DFT results

monoclinic HfO2, space group P21/c, with Ba on 3.12% and Nb on 6.25% of cation sites, fully relaxed, single Hf29Nb2BaO64 SQS | r²SCAN+rVV10 | effective coordination number of O: 3.3 | mean bond length at O sites: 2.123 Å
Sc,Nb co-doped antipolar orthorhombic Pbca ZrO2 with 6.25% Sc and 6.25% Nb on the cation sites, fully relaxed, single Zr28Sc2Nb2O64 SQS | r²SCAN+rVV10 | effective coordination number of O: 3.4 | mean bond length at O sites: 2.138 Å
aluminum and germanium co-doped monoclinic HfO2 (P21/c) on 12.5% and 6.25% of cation sites respectively, with 3.12% of O sites vacant for charge compensation, fully relaxed, single Hf26Al4Ge2O62 SQS | r²SCAN+rVV10 | effective coordination number of O: 3.1 | mean bond length at O sites: 2.053 Å
beryllium-doped Hf0.5Zr0.5O2 in the polar Pca2_1 phase, Be on 3.12% of cation sites with compensating V_O on 1.56% of O sites, (111) film, biaxial strain ε = 0%, one quasi-random cation arrangement in a Zr16Hf15BeO63 cell | r²SCAN+rVV10 | effective coordination number of O: 3.2 | mean bond length at O sites: 2.106 Å